DFT results

compound & case & method & remark & result \\
\hline
α-cristobalite SiO2(101) with 4.9 single silanols per nm² & band of the bend of OH bonded to Si (the lower in wavenumber of 2 such; one mode per cell) at the reacting site before the step O-H* + Si(nPr)(OMe)3 → O-Si(nPr)(OMe)2* + MeOH, 1.6 nm² cell & rev-vdW-DF2 & such values missed their lab check in r2SCAN+rVV10 & harm. freq. 911 cm^-1 \\
hydroxylated ($\bar{1}$11) face of monoclinic-phase HfO$_{2}$ with singly coordinated OH at 2.3 nm⁻² and bridging OH at 2.3 nm⁻² & band of the O-H stretch of weakly hydrogen-bonded OH bonded to Hf (one mode per cell) at the reacting site before the step (O)2HfCl2* + H2O → (O)2HfCl(OH)* + HCl (earlier: HfCl4 binds at O-H and loses Cl as HCl, then the grafted group loses Cl as HCl to another O-H), 1.3 nm² cell & r2SCAN+rVV10 & such values missed their lab check in r2SCAN+rVV10 & harm. freq. 3740 cm^-1; harmonic wavenumber with deuterium substituted for hydrogen 2723 cm^-1 \\
clean Si(111)-2×2 with adatoms & gain peak (mostly the scissor of PH2 bonded to Si) in the infrared difference spectrum (after less before, reacting groups only, field normal to the surface, 20 cm-1 line width) of the step PH3(g) → PH2* + H* (at an adatom and the nearest rest atom (bare Si and bare Si)), 1.5 nm² cell & r2SCAN+rVV10 & the product may have lower forms & harm. freq. 1069 cm^-1 \\
β-Si$_{3}$N$_{4}$(0001) with 6.0 NH$_{2}$/nm² and 6.0 NH/nm² & band of the symmetric N-H stretch of hydrogen-bonded NH2 bonded to Si (one mode per cell) at the reacting site after the step N-H* + MoCl5 → N-MoCl4* + HCl, 1.5 nm² cell & rev-vdW-DF2 & such values missed their lab check in r2SCAN+rVV10; the product may have lower forms & harm. freq. 3353 cm^-1 \\
4H-SiC & O in an interstitial position complexed with As at the Si position, 4H polytype, charge -1, Cs symmetry, local vibrational mode: the only one, mostly of atoms other than the defect's O, in a phonon gap & r²SCAN & its lab check passed, but had no case like this & harm. freq. 644 cm^-1 \\